Calculated properties

F⁻ attack on a Ge(SiH₃)(OH)₂-SiH₃ cluster representing SiGe with Ge–Si bond rupture in aqueous medium, microsolvated by 3 extra waters, 1 mol/L etchant, associative route / r2SCAN-D4/SMD//B3LYP-D4 (remark: this method missed its lab check) / ΔG_PC relative to isolated reactants (T = 25 °C): 4.5 kJ/mol
SiH₄ adsorbed on fluorinated bixbyite Y₂O₃(111) with 9.3 F per nm², molecular adsorbate, areal density 0.52 nm⁻² / r2SCAN+rVV10 (remark: one of several forms of this termination) / min. d(H–Y), adsorbate H to surface Y: 2.30 Å / min. d(Si–O), adsorbate Si to surface O: 1.85 Å / largest Si-H bond length change upon adsorption: 0.077 Å
cleavage of the W–O bond by aqueous OH⁻ in the WO₂(OH)-OWO₂OH cluster model of WO₃, 1 further explicit water, etchant at 1 mol/L, hydrolysis / PBE0-D3(BJ)/SMD//B3LYP-D4 (remark: this method missed its lab check; the metal has fewer neighbors than in many solids, so may react far more easily than its film; the metal may hold too few waters; with so few waters the separated reactants lie too high, so the etchant seems too reactive; ωB97M-V's barriers on metals are below measured ones; forms with a further bridge, which can be much lower, were left out) / Gibbs free energy barrier at 25 °C (largest rise from the reactants or any preceding minimum): 14.7 kJ/mol / log10 of the pseudo-first-order Eyring rate constant per bond in s⁻¹ at 25 °C and 1 mol/L etchant: 10.2
aluminium [Fm3̄m], free-standing 3.91 nm thick (111) film, at 300 K, for charge transport in the [12̄1] direction in a slab of 17 atomic planes / RPBE on rescaled r2SCAN geometries (remark: not checked against measurements) / Sharvin conductance per width G_Sh/W at a Fermi-level offset of -0.2 eV: 62.0 G₀/nm / Sharvin conductance per width G_Sh/W at a Fermi-level offset of -0.1 eV: 62.4 G₀/nm / Sharvin conductance per width G_Sh/W at a Fermi-level offset of +0.1 eV: 62.3 G₀/nm / Sharvin conductance per width G_Sh/W at a Fermi-level offset of +0.2 eV: 62.4 G₀/nm
HF on 1 ML H-capped 4H-SiC(0001̄) (one H atop each top C), molecular adsorbate, areal density 1.02 nm⁻² / CCSD(T)-corrected RPA+rSE//r2SCAN+rVV10 (remark: not checked against measurements) / E_ad (negative values indicate attraction to the surface): -0.13 eV
bare Ru(0001) versus methylated amorphous SiO₂ (SiOCH model) with 2.8 Si-CH₃ per nm² and 1.4 OH per nm², initial uptake of RuO4 after the inhibitor butylphosphonic acid (100 Pa; a layer with a one-molecule gap in each cell wherever it stays, which leaves SiOCH with none), under 10 Pa of precursor / transition-state theory on rev-vdW-DF2//r2SCAN+rVV10 (no better than guessing on published processes) (remark: this method missed its lab check on sticking probabilities; first steps on ideal surfaces, not a film's selectivity; one patch of a glass that a learned potential made; the slab may have a lower form; this approach missed its lab check on selectivity; uptake on Ru(0001) is rough; uptake on SiOCH may be too low) / log10 of the uptake selectivity for Ru(0001) over SiOCH (ratio of rates) at 150 °C: 13.8 / log10 of the uptake selectivity for Ru(0001) over SiOCH (ratio of rates) at 250 °C: 11.9
Si₀.₅Ge₀.₅(100)-2×1 with 1 ML of H (one on every dimer atom), C atom (in CH3; bonded to 3 H, and to Si of the surface) of reacted GaMe3 (split into C2H6Ga (on Ge) and CH3 (on Si)), surface concentration Γ = 0.82 nm⁻² / PBEsol ΔSCF on r2SCAN+rVV10 geometries (remark: its lab check passed, but had no case like this; one random arrangement of the alloy; other products may be lower) / C 1s binding energy (referenced to the vacuum level of the adsorbate-free surface, calibrated to one measured line): 289.03 eV
Si-H cleavage by OH⁻(aq) in SiHF₂-H, microsolvated by 3 extra waters, 1 mol/L etchant, associative route / ωB97M-V/C-PCM//B3LYP-D4 (remark: this method missed its lab check) / G(reactant complex) − G(separated reactants) at 25 °C: 33.1 kJ/mol / free energy of intermediate 1 (adduct) at 25 °C with respect to the separated reactants: -66.6 kJ/mol / G_rel(TS2) at 25 °C (Si–H bond rupture, isolated reactants = 0): 9.7 kJ/mol / G(INT2) − G(separated reactants) at 25 °C (bond broken, new group on the center): 1.6 kJ/mol / ΔG_PC relative to isolated reactants (T = 25 °C): -162.1 kJ/mol
A-lanthanum(III) oxide, migration of the Hf_La–v_La pair, path: the lowest for long-range travel within one plane, charge -2 / HSE06 hybrid DFT (remark: a rival form or path lies close; not checked against measurements) / pressure derivative of the migration barrier, dE_m/dP: 16.8 Å³ / rate of change of the diffusion barrier with equibiaxial tensile strain in the (001) plane: -203 meV/% / (∂E_m/∂ε)_min over orientations, uniaxial stress along [100], tension positive: -151 meV/% / max. dE_m/dε over orientations (uniaxial stress ∥ [100], tensile ε > 0): 162 meV/%
vapor-phase elimination of atomic Br from GaF₂Br to give GaF₂ / r2SCAN-D4//ωB97X-D3(BJ) (remark: not checked against measurements) / bond cleavage energy at 0 K: 3.54 eV
H-covered Si(110), reaction Si2H6(g) + H* → SiH3* + SiH4(g) (exchange with a surface group; the molecule's Si atom gives one of its own H atoms to the leaving group, and takes the surface's) at a surface Si atom, 1.25 nm² cell / transition-state theory on rev-vdW-DF2//r2SCAN+rVV10 (remark: not checked against measurements) / common logarithm of the barrier-crossing frequency per free site, in s⁻¹, from the gas at 1 Torr and 400 °C: -8.4 / common logarithm of the barrier-crossing frequency per free site, in s⁻¹, from the gas at 1 Torr and 600 °C: -5.7 / common logarithm of the barrier-crossing frequency per free site, in s⁻¹, from the gas at 1 Torr and 800 °C: -3.9 / common logarithm of the barrier-crossing frequency per free site, in s⁻¹, from the gas at 1 Torr and 1000 °C: -2.7 / log10[k(400 °C)/s⁻¹], starting from the adsorbed state: -0.3
Mg-Hf co-doped wurtzite Al₀.₇₅Sc₀.₂₅N with 2.08% Mg and 2.08% Hf on the cation sites, zero pressure, one Al₃₄Sc₁₂HfMgN₄₈ SQS / DFT-LDA (remark: not checked against measurements) / a: 3.217 Å / c-axis lattice constant: 4.950 Å